When a pair made of fluorine substituting for oxygen and magnesium substituting for hafnium in monoclinic HfO2 (space group No. 14) (charge 0, spin 1/2, on the O site with 3 Hf at a mean 2.08 Å, about C1 symmetry, nucleus: Hf with 7 O at 2.03 to 2.22 Å, 2.17 Å from the atom with the most spin) is calculated with PBEsol on HSE06 geometries (remark: this charge is never the stable one; the isotropic part lacks core polarization), the isotropic ¹⁷⁷Hf hyperfine coupling a is -15.2 MHz and the axial ¹⁷⁷Hf hyperfine coupling b (A∥ = a + 2b) is -0.49 MHz.